Computed values

Task: estimate the r2SCAN+rVV10 result for the inverse perovskite Ti₃AlN(100)/rhombohedral NaInSe₂(101̄4) interface.
Answer: shortest interatomic distance across the interface 2.68 angstrom and interfacial dipole energy 0.149 eV